crystal  symmetry  method  volume per atom [Å^3/atom]
lithium silver bromide (LiAgBr₂)  P4̄m2  r²SCAN+rVV10  26.9
cesium calcium scandium bromide (CsCaScBr₆)  P312  r²SCAN+rVV10  39.1